Computed values

compound & symmetry & case & theory & remark & surface formation energy [J/m^2] \\
\hline
B$_3$Nb$_2$ & #63 & (010)-oriented surface & r2SCAN & - & 3.08 \\
C$_4$MoNZr$_4$ & #194 & (10$\bar{1}$0)-oriented surface & r2SCAN & - & 2.69 \\
normal spinel Mg$_2$O$_4$Sn & #227 & (100)-oriented surface & r2SCAN & - & 1.64 \\
Ba$_3$O$_4$Pt & #139 & (213)-oriented surface & r2SCAN & may be polar & 0.79 \\
BiSe2 & P-3m1 & (01-11) surface & r2SCAN+rVV10 & - & 0.27 \\
O$_6$TiTl$_8$ & #148 & (4$\bar{2}$$\bar{2}$3)-oriented surface & r2SCAN+rVV10 & - & 0.35 \\
CoP$_2$Ru & #31 & (011)-oriented surface, no spin & r2SCAN & - & 1.64 \\
HfO$_{12}$Ru$_2$Ta$_3$ & #35 & (010)-oriented surface & r2SCAN & - & 1.31 \\
Cu3Ti-type Cu$_3$Sn & - & (201)-oriented surface & r2SCAN & - & 0.94 \\
Ni$_3$Sb$_4$Th$_3$ & #220 & (110)-oriented surface, no spin & r2SCAN & - & 1.37 \\
NiPd$_3$Si$_4$ & #11 & (001)-oriented surface, no spin & r2SCAN & - & 1.43 \\
BHg$_2$Pd$_6$ & #225 & (100)-oriented surface & r2SCAN & - & 1.29 \\
ordered Ba$_{1.5}$Sr$_{0.5}$C$_3$ & #6 & (101)-oriented surface & r2SCAN+rVV10 & - & 0.63 \\
Bi$_3$LiO$_7$Si & #173 & (10$\bar{1}$0)-oriented surface & r2SCAN & perhaps lowered by a distortion & 0.53 \\
AgAlCd$_2$S$_4$ & #31 & (120)-oriented surface & r2SCAN+rVV10 & - & 0.53 \\
BeKO$_4$V & #82 & (100)-oriented surface & r2SCAN & - & 0.59 \\
Ba$_4$Sb$_2$Te & #62 & (102)-oriented surface & r2SCAN+rVV10 & - & 0.55 \\
FeLi$_3$N$_2$ & #72 & (011)-oriented surface & r2SCAN & perhaps lowered by a distortion & 1.51 \\
Mg$_{17}$Zn$_{12}$ & #217 & (100)-oriented surface & r2SCAN & - & 0.82 \\
CaNi4O8 & R-3m & (01-12) surface & r2SCAN+U+rVV10 & - & 1.09 \\
H$_2$HfO$_6$Te & #1 & (01$\bar{1}$)-oriented surface & r2SCAN+D4 & may be polar & 1.09 \\
Cd$_2$F$_6$SeSi & #122 & (110)-oriented surface & r2SCAN & - & 0.33 \\
Ba$_4$Ce$_3$HfO$_{12}$ & #167 & (10$\bar{1}$1)-oriented surface & r2SCAN & - & 0.87 \\
F$_{32}$Ge$_7$Hf$_3$SiTc & #6 & (001)-oriented surface & r2SCAN+rVV10 & may be polar & 0.33 \\
Mo$_3$TcV$_4$ & #47 & (012)-oriented surface & r2SCAN & - & 2.90 \\
TiSi39C40 & Pm & (010) surface & r2SCAN & - & 2.81 \\
C$_2$GdKO$_6$ & #26 & (010)-oriented surface & r2SCAN & - & 0.54 \\
B$_9$CaLi & #12 & (110)-oriented surface & r2SCAN & - & 2.03 \\
Gd$_3$O$_4$ & #164 & (01$\bar{1}$3)-oriented surface & r2SCAN & - & 0.89 \\
Co$_9$Ge$_4$La & #140 & (110)-oriented surface & r2SCAN & - & 1.84 \\
Ag$_2$CdS$_2$Se$_2$Sn & #5 & (100)-oriented surface & r2SCAN+rVV10 & - & 0.35 \\
AuIn$_2$PdRh & #65 & (511)-oriented surface & r2SCAN+rVV10 & - & 1.24 \\